First-principles data

When orthorhombic MgZnO2 [Pna21, no. 33] is calculated with G0W0 with the Bethe-Salpeter equation (from r2SCAN), the theoretical optical gap by G0W0 and the Bethe-Salpeter equation is 4.39 eV, the energy of the lowest direct exciton by G0W0 and the Bethe-Salpeter equation is 4.39 eV and the theoretical binding energy of the exciton that the optical gap counts is 0.35 eV. Experiment gives Mg0.5Zn0.5O (alloy) a band gap of 4.5 eV (film, metastable solid solution).
When a (100)-oriented cubic Ag3TaTe4 surface [P-43m, no. 215] is calculated with r2SCAN+rVV10 (remark: may be polar), the surface energy is 0.5 J/m².